{"formula": "Ba7B4S13", "sg": "#15", "case": "(0 0 1) surface plane, outermost layer a half layer of S, subsurface S, from the bulk band edges", "xc": "r2SCAN+rVV10", "electron affinity [eV]": 2.8}
{"formula": "Sr2PbO4-type manganese orthogermanate", "case": "(1 1 1) surface plane, outermost layer 2 O, subsurface MnO, from the bulk band edges", "xc": "HSE06", "electron affinity [eV]": 2.7}
{"formula": "K3Ho(PO4)2", "sg": "#11", "case": "(1 0 0) surface plane, outermost layer a half layer of K, subsurface O, from the bulk band edges", "xc": "r2SCAN", "remark": "4f levels left out", "electron affinity [eV]": -1.4}
{"formula": "In2SnTe", "sg": "#122", "case": "(1 0 1) surface plane, outermost layer a half layer of In, subsurface Sn, from the bulk band edges", "xc": "r2SCAN+rVV10", "electron affinity [eV]": 4.3}
{"formula": "HgCd4Te5", "sg": "#160", "case": "(01-120) surface plane, outermost layer HgCd4Te5, subsurface HgCd4Te5, from the bulk band edges", "xc": "HSE06", "electron affinity [eV]": 4.5}
{"formula": "K2GeAs2", "sg": "#72", "case": "(0 1 0) surface plane, outermost layer K, subsurface As, from the bulk band edges", "xc": "HSE06", "electron affinity [eV]": 1.7}
{"formula": "Ba3GeO5", "sg": "I4/mcm", "case": "(100) surface, ending in Ba over 2 O, from the bulk band edges", "xc": "r2SCAN", "electron affinity [eV]": -0.2}
{"formula": "InAl4Sb5", "sg": "Imm2", "case": "(010) surface, ending in AlSb over AlSb and InSb, from the bulk band edges", "xc": "HSE06", "electron affinity [eV]": 3.5}
{"formula": "Gd3Y13O24", "sg": "C2", "case": "(21-1) surface, ending in 3 O over 3 O, 3 O, 3 O and GdY5, from the bulk band edges", "xc": "r2SCAN", "electron affinity [eV]": 1.6}
{"formula": "RbV3O8", "sg": "P21/m", "case": "(010) surface, ending in O (out of VO) over V (out of VO), O, O, RbVO2, O, O and VO, from the bulk band edges", "xc": "r2SCAN", "electron affinity [eV]": 5.6}
{"formula": "Mg2GeS4", "sg": "Pnma", "case": "(121) surface, ending in S over 2 S, from the bulk band edges", "xc": "HSE06", "electron affinity [eV]": 3.8}
{"formula": "Zn2Sn2Sb3P", "sg": "#5", "case": "(0 0 1) surface plane, outermost layer a half layer of Sb, subsurface Zn, from the bulk band edges", "xc": "HSE06", "electron affinity [eV]": 3.8}
{"formula": "LiAlSiO4·H2O", "sg": "Pna21", "case": "(100) surface, ending in O over H2O, from the bulk band edges", "xc": "r2SCAN", "electron affinity [eV]": 1.8}
{"formula": "barium pyroborate (Ba2B2O5)", "sg": "#14", "case": "(0 0 1) surface plane, outermost layer O, subsurface Ba, from the bulk band edges", "xc": "r2SCAN", "electron affinity [eV]": 0.1}
{"formula": "germanium difluoride (GeF2)", "sg": "#62", "case": "(1 1 0) surface plane, outermost layer Ge, subsurface F, from the bulk band edges", "xc": "HSE06", "electron affinity [eV]": 2.4}
{"formula": "Ag2Al2TeS3", "sg": "C2", "case": "(20-1) surface, ending in Ag over S, from the bulk band edges", "xc": "HSE06", "electron affinity [eV]": 3.6}
{"formula": "Cr2O3", "sg": "R-3c", "case": "(0001) surface, ending in Cr over 3 O, from the bulk band edges", "xc": "HSE06", "electron affinity [eV]": 1.3, "experiment": "Cr2O3 (R-3c): electron affinity = 3.93 eV"}
{"formula": "platinum tetrafluoride (PtF4)", "sg": "#43", "case": "(0 1 0) surface plane, outermost layer a half layer of F, subsurface a half layer of F and Pt, from the bulk band edges", "xc": "r2SCAN", "electron affinity [eV]": 8.9}
{"formula": "MgCd3Te4", "sg": "#38", "case": "(0 0 1) surface plane, outermost layer a half layer of MgCd, subsurface 2 Te, from the bulk band edges", "xc": "r2SCAN+rVV10", "electron affinity [eV]": 4.4}
{"formula": "CuPt-ordered Ga2AsP", "sg": "#160", "case": "(01-18) surface plane, outermost layer Ga2AsP, subsurface Ga2AsP, from the bulk band edges", "xc": "HSE06", "electron affinity [eV]": 3.5}
{"formula": "Mg5CdS6", "sg": "#12", "case": "(1 3 1) surface plane, outermost layer Mg5CdS6, subsurface Mg5CdS6, from the bulk band edges", "xc": "HSE06", "electron affinity [eV]": 2.6}
{"formula": "BaNd2CoO5", "sg": "#71", "case": "(0 1 1) surface plane, outermost layer a half layer of Ba, subsurface O, from the bulk band edges", "xc": "HSE06", "remark": "4f levels left out", "electron affinity [eV]": 0.3}
{"formula": "Ba2Pd(PO4)2", "sg": "#12", "case": "(1 1 -1) surface plane, outermost layer O, subsurface P, O, O, O and Ba, from the bulk band edges", "xc": "r2SCAN", "electron affinity [eV]": 6.2}
{"formula": "Fe2O2(TeO3)", "sg": "#14", "case": "(0 0 1) surface plane, outermost layer O, subsurface O and Fe, from the bulk band edges", "xc": "HSE06", "electron affinity [eV]": 4.4}
{"formula": "delafossite AgScO2", "sg": "R-3m", "case": "(01-15) surface, ending in half a plane of Ag over O, from the bulk band edges", "xc": "r2SCAN", "electron affinity [eV]": 2.5}
{"formula": "LaAgTeS", "sg": "#166", "case": "(0001) surface plane, outermost layer Ag, subsurface Te, from the bulk band edges", "xc": "HSE06", "electron affinity [eV]": 3.2}
{"formula": "alpha-CsCl", "sg": "Pm-3m", "case": "(321) surface, ending in CsCl over CsCl, from the bulk band edges", "xc": "r2SCAN+rVV10", "electron affinity [eV]": 0.3}
{"formula": "NiGa2O4", "sg": "P4122", "case": "(100) surface, ending in half a plane of O over half a plane of Ga2O2 and NiGa3O4, from the bulk band edges", "xc": "r2SCAN+U", "electron affinity [eV]": 4.6}
{"formula": "Sr4RhO6", "sg": "#167", "case": "(11-20) surface plane, outermost layer 2 Sr, subsurface 2 O, from the bulk band edges", "xc": "r2SCAN", "electron affinity [eV]": 2.8}
{"formula": "W2MoSe2S4", "sg": "#187", "case": "(0001) surface plane, outermost layer S, subsurface W, S and Se, from the bulk band edges", "xc": "HSE06", "electron affinity [eV]": 4.0}
{"formula": "Sr2CoMoO6", "sg": "#12", "case": "(2 0 -1) surface plane, outermost layer a half layer of Co, subsurface O, from the bulk band edges", "xc": "r2SCAN+U", "electron affinity [eV]": 2.7}
{"formula": "Ag3Sn2Ge3P6", "sg": "#217", "case": "(2 1 1) surface plane, outermost layer Ag, subsurface Ge2P2, from the bulk band edges", "xc": "r2SCAN", "electron affinity [eV]": 4.1}